the reaction Al(Me-amd)* → Al* + Me-amd* on Ru(10-11), Me-amd: N,N'-dimethylacetamidinate; harmonic transition-state theory on rev-vdW-DF2 (remark: this method missed its lab check on barriers); log10 of the forward rate constant in s⁻¹ (200 °C) 5.5; log10 of the forward rate constant in s⁻¹ (300 °C) 7.0; log10 of the forward rate constant in s⁻¹ (400 °C) 8.1; log10 of the backward rate constant in s⁻¹ (300 °C, per site at unit coverages) 5.2
amorphous Ta$_{2}$O$_{5}$ with 4.7×10¹⁴ OH/cm², reaction C4H10O3P* + H2 → BuPO3H2 + H* at a full inhibitor layer of butylphosphonic acid (bound by BuPO3H2 + OH* → PC4H10O3* + H2O; 4.7 per nm²), 1.27 nm² surface unit cell, gas-phase pressure of 10 Pa; transition-state theory on r²SCAN+rVV10 (remark: this method missed its lab check on layers' densities and losses; one patch of a glass that a learned potential made; the reference surface relaxed to a lower form; the slab has a lower form); Arrhenius activation energy of the reaction from the adsorbed state (250 °C) 0.90 eV; log10 of the prefactor of the reaction from the adsorbed state in s⁻¹ (250 °C) 11.3; log10 of the rate constant of the reaction from the adsorbed state in s⁻¹ (250 °C) 2.7; log10 of the reverse rate constant in s⁻¹ (250 °C) 12.9; Arrhenius activation energy of desorption of the gaseous product (250 °C) 2.03 eV; log10 of the prefactor of desorption of the gaseous product in s⁻¹ (250 °C) 21.4
CHC* → CH* + C* on O-precovered Mo(110) (6.2 O/nm²), surface cell area 1.12 nm²; rev-vdW-DF2 (remark: this method missed its lab check on clean surfaces' barriers); activation barrier from the adsorbed reactant 1.33 eV; energy of the transition state less that on the clean surface, both relative to the gas 0.71 eV
OH-covered Cu$_{2}$O(100) (5.6 bridging OH per nm²), a model for native Cu oxide, dicarbonyl(methylcyclopentadienyl)(nitrosyl)molybdenum adsorbed, 1.43 nm² supercell; transition-state theory on rev-vdW-DF2//r²SCAN+rVV10 (remark: not checked against measurements); Arrhenius activation energy of molecular desorption (250 °C) 0.61 eV; log10 of the rate constant of molecular desorption in s⁻¹ (150 °C) 10.7; log10 of the rate constant of molecular desorption in s⁻¹ (250 °C) 12.1; log10 of the rate constant of molecular desorption in s⁻¹ (350 °C) 13.1
gas-phase dissociation Ta(OEt)⁻ → Ta + OEt⁻; ωB97M-V//ωB97X-D3(BJ) (remark: not checked against measurements; includes a large, rough spin-orbit shift; an atom's spin-orbit lowering may be too small); dissociation energy at 0 K 2.95 eV
adsorbed Ni(CH$_{3}$N(CH$_{3}$)CH$_{2}$C(CH$_{3}$)O) fragment on the Si-terminated (111) facet of NiSi$_{2}$; rev-vdW-DF2; net Bader charge on the adsorbate -1.40 e; work function change on adsorption (one adsorbate per 1.15 nm²) -0.84 eV; highest harmonic wavenumber of the adsorbate 3047 cm-1
reduced-density amorphous InGaZnO$_{4}$ (ρ = 4.75 g cm⁻³), O atom (bonded to 2 Ga and 1 Zn; 3.94 Å from the defect) at interstitial H (charge -1; as a hydroxyl; nearest metals Zn at 2.6 Å, In at 2.8 Å, In at 2.8 Å, Zn at 2.9 Å and Zn at 3.1 Å); LAK on r²SCAN geometries (remark: such values missed their lab check; a learned potential made the glass; it may ionize in a larger cell; metals trap two of the electrons, and in HSE06 such forms are almost never as stable as charge +1); quadrupole coupling C_Q of ¹⁷O 5.25 MHz
vtms adsorbed on Cu(111), vtms: vinyltrimethylsilane, SiC5H12; rev-vdW-DF2; zero-point energy change on adsorption -0.01 eV; net Bader charge on the adsorbate -0.09 e; work function change on adsorption (one adsorbate per 0.9 nm²) -0.89 eV; highest harmonic wavenumber of the adsorbate 3045 cm-1
clean (110) surface of tungsten, MoF6 adsorbed on a full inhibitor layer of trimethoxy(propyl)silane (bound by Si(nPr)(OMe)3 → SiC5H13O2* + CH2O* + ½ H2; 2.0 per nm²), 1.48 nm² supercell; transition-state theory on r²SCAN+rVV10 (remark: not checked against measurements; the adsorbed precursor is ionized, so this holds only at about one per cell; with estimated vibrations); Arrhenius activation energy of molecular desorption (400 °C) 2.14 eV; log10 of the prefactor of molecular desorption in s⁻¹ (400 °C) 15.3; log10 of the rate constant of molecular desorption in s⁻¹ (250 °C) -5.3; log10 of the rate constant of molecular desorption in s⁻¹ (400 °C) -0.7; log10 of the rate constant of molecular desorption in s⁻¹ (550 °C) 2.2
aqueous [Hf(HPO$_{4}$)(OH)$_{3}$(H$_{2}$O)$_{2}$]⁻ ion, distorted octahedral, singlet, ligand bound by 1 phosphoryl O, protonated at phosphoryl O; ligand, in any protonation state: phosphate; ωB97M-V/SMD//B3LYP-D4 with no outer waters; intrinsic atomic orbital charge on Hf 1.70 e; intrinsic atomic orbital charge on the HPO4 ligand -1.42 e; mean intrinsic atomic orbital charge per water ligand 0.10 e; mean intrinsic atomic orbital charge per hydroxide ligand -0.49 e; intrinsic atomic orbital charge on the most positive H 0.427 e
amorphous HfO$_{2}$ with 6.7×10¹⁴ OH/cm², butanoic acid adsorbed, 1.19 nm² supercell; transition-state theory on rev-vdW-DF2//r²SCAN+rVV10 (remark: not checked against measurements; one patch of a glass that a learned potential made); Arrhenius activation energy of molecular desorption (250 °C) 1.26 eV; log10 of the rate constant of molecular desorption in s⁻¹ (150 °C) 3.4; log10 of the rate constant of molecular desorption in s⁻¹ (250 °C) 6.3; log10 of the rate constant of molecular desorption in s⁻¹ (350 °C) 8.2; log10 of the rate constant of molecular desorption in s⁻¹ (450 °C) 9.6
gas-phase reaction HfCp2Cl2 + HOSiH2OSiH2OH → Hf(OSiH2OSiH2OH)CpCl2 + CpH, path: direct proton transfer from the second OH; second reactant: a molecular model of a pair of neighbouring silanols; surface modeled: silica; transition-state theory with Eckart tunneling on r²SCAN-D4//ωB97X-D3(BJ) (remark: not checked against measurements; part of the path wasn't followed, so the barrier may be higher; a far lower saddle may exist); log10 of the rate constant in cm³ molecule⁻¹ s⁻¹ (100 °C, high-pressure limit) -19.6; log10 of the rate constant in cm³ molecule⁻¹ s⁻¹ (200 °C, high-pressure limit) -19.2; log10 of the rate constant in cm³ molecule⁻¹ s⁻¹ (300 °C, high-pressure limit) -18.9; log10 of the rate constant in cm³ molecule⁻¹ s⁻¹ (400 °C, high-pressure limit) -18.7
gas-phase reaction SiMe3(NHMe) → SiHMe3 + HN=CH2; transition-state theory on ωB97M(2)//PBE0-D3(BJ) (remark: not checked against measurements); log10 of the high-pressure rate constant in s⁻¹ (200 °C) -25.8; log10 of the high-pressure rate constant in s⁻¹ (300 °C) -19.1; log10 of the high-pressure rate constant in s⁻¹ (400 °C) -14.4
CO adsorbed on Ir(111)-(2×2)-O with 0.25 ML O in fcc hollows, intact molecule, surface coverage 0.98 nm^-2; RPBE (remark: not checked against measurements); adsorption energy (negative if bound) -1.75 eV
gas-phase reaction ZnMe(OiPr) → Zn(OiPr) + Me; a collision-limit estimate on ωB97M(2)//PBE0-D3(BJ) (remark: not checked against measurements); log10 of an upper bound on the high-pressure rate constant in s⁻¹ (200 °C) -17.6; log10 of an upper bound on the high-pressure rate constant in s⁻¹ (300 °C) -11.4; log10 of an upper bound on the high-pressure rate constant in s⁻¹ (400 °C) -7.0
gaseous MeCH=NH⁺, doublet, cation of: ethanimine; ωB97X-D3(BJ); Hirshfeld charge on the CH3 group 0.28 e; Hirshfeld charge on the CH group 0.36 e; Hirshfeld charge on the NH group 0.36 e; Hirshfeld spin population on the CH3 group 0.07; Hirshfeld spin population on the CH group 0.13; Hirshfeld spin population on the NH group 0.80
O vacancy near the interface of an amorphous SiO$_{2}$ layer on a MoS$_{2}$ monolayer, 2.5 Å into the amorphous SiO2 from interface 1, total charge +1, reaction: Si-H-Si → Si-Si + H on a nearby anion; r²SCAN+rVV10 (remark: one path at one site in one model; may include a change elsewhere in the stack; the products have a lower arrangement; only H's modes are counted; not checked against measurements); zero-point correction to the forward barrier (with hydrogen) -0.052 eV; zero-point correction to the forward barrier (with deuterium) -0.037 eV; zero-point correction to the reverse barrier (with hydrogen) -0.135 eV; zero-point correction to the reverse barrier (with deuterium) -0.096 eV; zero-point correction to the reaction energy (with hydrogen) 0.083 eV; zero-point correction to the reaction energy (with deuterium) 0.059 eV
SiO adsorbed on the Al/Rh termination of RhAl(110); r²SCAN+rVV10//rev-vdW-DF2 (remark: the same calculation in rev-vdW-DF2 missed its lab check on binding energies); harmonic free energy of adsorption at 10 Pa (200 °C) -1.93 eV; harmonic free energy of adsorption at 10 Pa (300 °C) -1.68 eV; harmonic free energy of adsorption at 10 Pa (400 °C) -1.43 eV
bare TiN(100), reaction Ru(tmm)(CO)3 → Ru(tmm)(CO)2* + CO* (Ru(tmm)(CO)3 = tricarbonyl(trimethylenemethane)ruthenium) at a full inhibitor layer of trimethoxy(propyl)silane (bound by Si(nPr)(OMe)3 → SiC5H13O2* + CH3O*; 1.7 per nm²), 1.78 nm² cell; rev-vdW-DF2//r²SCAN+rVV10 (remark: not checked against measurements); reaction energy (from the separated reactants to the adsorbed products) 0.39 eV
cubic C in Fd-3m, cubic, substitutional Pt impurity, defect conc. 1E20/cm3, q = -1, 3 unpaired e⁻, excl. free-carrier scattering; PBEsol (partly with r²SCAN force constants) + T-matrix and Boltzmann transport (remark: the same calculation in r2SCAN missed its lab check on dopants that give free carriers; leaves out scattering by the defect's spin or reorientation; from a small supercell, whose images affect the defect strongly); reduction of the lattice thermal conductivity at 300 K 81 %; added thermal resistivity at 300 K 1.8 m K/kW
Sr–Pb pair (neutral atoms, isolated), lowest state found, E(AB) − E(A) − E(B); scalar-relativistic LDA (remark: not checked against measurements; lacks spin-orbit coupling, which matters here); interaction energy (1.1 Å apart) 183.8 eV; interaction energy (1.2 Å apart) 123.2 eV; interaction energy (1.3 Å apart) 83.89 eV; interaction energy (1.4 Å apart) 57.64 eV; interaction energy (1.5 Å apart) 39.77 eV; interaction energy (1.6 Å apart) 27.46 eV
surface reaction CH$_{3}$CH$_{2}$CH_ads → CH$_{3}$CH$_{2}$C_ads + H_ads on single-crystal Rh(111); harmonic transition-state theory on RPBE//rev-vdW-DF2; log10 of the forward rate constant in s⁻¹ (200 °C) 13.0; log10 of the forward rate constant in s⁻¹ (300 °C) 13.0; log10 of the forward rate constant in s⁻¹ (400 °C) 13.0; log10 of the backward rate constant in s⁻¹ (300 °C, per site at unit coverages) 6.5
Ni–Tc pair (neutral atoms, isolated), spin treatment: unrestricted, state: lowest found; scalar-relativistic PBE0 (remark: unlike r2SCAN's); net number of unpaired spins (1 Å apart) 1; net number of unpaired spins (1.3 Å apart) 1
2H-WS$_{2}$ in P6$_{3}$/mmc, hexagonal, Nb dopant on a W site, 2H polytype, at the measured lattice, charge -1, atom: W with 6 S at 2.40 Å, 3.2 Å from the defect; HSE06 ΔSCF on r²SCAN geometries (remark: such values missed their lab check, which had only other elements); core-level W 4f binding-energy shift (relative to the perfect crystal) -0.54 eV